We ran DD-PBE0 on HSE06 geometries on a C substitutional on Si (CSi) in β-silicon nitride (charge -1, spin 1/2, about C1 symmetry, nucleus: Si with 4 N at 1.73 to 1.75 Å, 2.71 Å from the atom with the most spin) (remark: this charge is never the stable one; the isotropic part lacks core polarization) and found that its isotropic ²⁹Si hyperfine coupling a is -23.5 MHz and its axial ²⁹Si hyperfine coupling b (A∥ = a + 2b) is -2.36 MHz.
We ran DFT-r2SCAN on an O atom (bonded to 2 In and 2 Zn; 3.70 Å from the defect) at an O vacancy holding two H (charge 0; as two H on metals; the missing O was bonded to 3 In and 1 Zn; nearest metals Zn at 2.1 Å, In at 2.2 Å, In at 2.3 Å, In at 2.5 Å and Zn at 3.1 Å) in amorphous In-Ga-Zn oxide (In:Ga:Zn = 4:2:3) (remark: such values missed their lab check; a learned potential made the glass) and found that its quadrupole coupling C_Q of ¹⁷O is 3.24 MHz and its field-gradient asymmetry η is 0.71.